Simulation summary

crystal  symmetry  case  functional  remark  result
Ag5Sc4Mg  P4/mmm  Zr_Sc defect (site 2 of 2), 1 out of 16  DFT (PBEsol)  -  substitution energy 0.71 eV
Co2WTi3  P4/mmm  v_Co⁰ defect, 24-site supercell, all Δμ = 0 relative to the elemental phases  DFT (PBEsol)  -  formation energy 1.92 eV
ZnAg2Sr  R-3m  C_i⁰ defect, 32-atom simulation cell  DFT (PBEsol)  -  density of states within about 0.4 eV of the Fermi level 0.446 states/eV per atom
MnNiS4  Imma  N substituting for S (next to 2 Mn and 1 Ni), 6.25% N  DFT (r2SCAN)  not the ground state  lattice constant a 6.586 Å; lattice constant b 6.738 Å; lattice constant c 9.400 Å; mean distance from the doped site to its 3 nearest neighbours 1.897 Å; change in volume per atom -2.764 %
SnNbY  P4/nmm  -  r²SCAN+rVV10  -  density of states within about 0.2 eV of the Fermi level 0.959 states/eV per atom
(11-20) Hg3S2Se surface  P3m1  6.3 Å thick  r²SCAN+D4  -  electron affinity 4.60 eV
Zn8CuHf3  Cm  -  r²SCAN+D3(BJ)-ATM  -  density of states within about 0.4 eV of the Fermi level 0.567 states/eV per atom
Cs2Li2ThSe4  C2/m  neutral Li vacancy, 27-atom cell  DFT (PBEsol)  doubtful: the moment doesn't fit the electron count, so bands are partly filled on this k-mesh  calculated widest gap near the Fermi level 1.903 eV; calculated gap between filled and empty levels 0.000 eV
Ni2SrSi  Pmmn  Si_Ni⁰ defect, 32-site supercell, all Δμ = 0 relative to the elemental phases  DFT (r2SCAN)  -  formation energy 0.25 eV
InCo2Sc  P4/mmm  Sc_In⁰ defect, 32-site supercell, all Δμ = 0 relative to the elemental phases  BEEF-vdW  doubtful: it includes the strain energy of another functional's geometry  formation energy -0.62 eV
YTaIr2Sb2  Pmn21  (100) surface, 11.2 Å film  hybrid DFT (HSE06)  -  calculated band gap 0.38 eV
GaPd3Ca2Ge4  P-4m2  Cd_Ga defect, 1 out of 4  DFT (PBEsol)  -  density of states within about 0.4 eV of the Fermi level 0.399 states/eV per atom